DFT results

Calculations on Zr_{Sc} (site 2 of 3) in GaSc5N6 (C2/m) (sublattice concentration 1/15) with HSE06 yield a calculated largest energy gap near the Fermi level of 1.364 eV and a calculated HOMO-LUMO energy gap ΔEHL of 0.000 eV. Calculations on S_{O} in MnZrSr2O6 (Fm-3m) (sublattice concentration 1/24) with r2SCAN (remark: not the ground state) yield an average distance from the impurity site to the 2 nearest atoms of 2.238 Å and a relative variation of the volume per atom of 3.466 %. With r2SCAN, we obtain for Bi4Pt2Rh(001) (C2/m) (t_film = 12.1 Å) an electronic density of states near the Fermi level (within about 0.2 eV) of 0.547 states/eV per atom. Calculations on a neutral Ta vacancy (site 1 of 2) in Zr2Ta3C5 (I4/mmm) (50-atom cell, from the pure elements) with BEEF-vdW (remark: doubtful: it includes the strain energy of another functional's geometry) yield an energy of formation of 4.68 eV. With HSE06, we obtain for Nb2HfP(010) (Cmcm) (t_film = 9.8 Å) (remark: doubtful: it includes the strain energy of another functional's geometry) a surface energy σ of 2.48 J/m2. Calculations on the (110) surface of FeCo2Al3 (P4/mmm) (6.0 Å film) with HSE06 yield an electronic density of states near the Fermi level (within about 0.2 eV) of 0.244 states/eV per atom, a spin polarization near the Fermi level of 22.44 % and a largest local magnetic moment (spin contribution) of 2.830 Bohr magnetons. With r2SCAN, we obtain for the (110) surface of PtPdZn4 (C2/m) (13.4 Å film) an electronic density of states near the Fermi level (within about 0.2 eV) of 0.311 states/eV per atom. Calculations on Bi_{Ti} (8-fold site) in Sn3Ti5 (P6_3/mcm) (sublattice concentration 1/20) with PET-MAD-S 1.6 (machine-learned potential) yield a ΔE_sub of 3.28 eV. With HSE06, we obtain for In2YN3 (Immm) a calculated band-gap energy of 1.32 eV. With LDA, we obtain for Rh_{Al} in L12 trinickel aluminide (sublattice concentration 1/8) (remark: doubtful: it includes the strain energy of another functional's geometry) a ΔE_sub of 2.25 eV. With LDA, we obtain for MnTiO4(001) (P2/c) (t_film = 4.9 Å) (remark: not the ground state) a VBM depth below vacuum of 6.57 eV. With WC, we obtain for Ga3CuHf3 (C2/m) an electronic density of states near the Fermi level (within about 0.4 eV) of 0.575 states/eV per atom.